Computed values

With r2SCAN meta-GGA, we obtain for an In atom (bonded to 5 O; 3.20 Å from the defect) at interstitial H (charge -1; as H on metal; nearest metals Zn at 1.6 Å, Zn at 1.7 Å, In at 3.2 Å, In at 3.2 Å and Ga at 3.3 Å) in InGaZnO4 with an amorphous structure (remark: not checked against measurements; a learned potential made the glass; usually not the lowest form at this charge; without the cell's charged background, about 0.2 eV higher per unit of positive charge; with the core hole its sign may differ) an initial-state In 1s binding-energy shift (relative to its element's mean in the defect-free film) of 0.39 eV and an initial-state In 1s binding-energy shift (relative to the same atom without the defect) of 0.00 eV.